DFT results

crystal	system	functional	remark	Hf 4f7/2 core-level shift with respect to the substrate line [eV]	Hf 4f7/2 BE shift from the substrate line (initial-state part only) [eV]	Hf 4f7/2 XPS shift due to final-state effects, measured from the substrate's own peak [eV]
hydroxyl-covered monoclinic HfO₂(1̄11) with OH densities of 2.3 nm⁻² (terminal) and 2.3 nm⁻² (bridging)	surface Hf atom (bonded to 7 O; 1.8 Å below the adsorbate-free surface's top heavy atom) beside intact adsorbed TaCl5, adsorption density 0.76 nm⁻²	r2SCAN ΔSCF on r2SCAN+rVV10 geometries	its lab check passed, but had no case like this; a bond of the surface opens; less sure for a transition metal in a compound	0.18	0.10	0.08